First-principles data

[DFT (r2SCAN)] CrZrTaC3 (space group Imm2), (010) surface, 6.7 Å film: electronic density of states near the Fermi level (within about 0.2 eV) = 0.307 states/eV per atom, spin polarization near E_F = 35.71 %, highest spin moment of any atom = 2.376 Bohr magnetons
[PET-OMAD-S (machine-learned potential)] MgAl2Te4 (space group Ama2): formation energy per atom = -0.49 eV atom⁻¹
[PET-OMat-S (machine-learned potential)] Y3MnAl3Ge2 (space group P-62m, no. 189) (remark: not the ground state): lowest ω_opt(Γ) (< 0 if imaginary) = 116.6 cm^-1
[rev-vdW-DF2] Sn2SiGe3 (space group I-4m2), neutral Ge vacancy (next to 4 Sn), 30-atom cell: electronic density of states near the Fermi level (within about 0.4 eV) = 0.181 states/eV per atom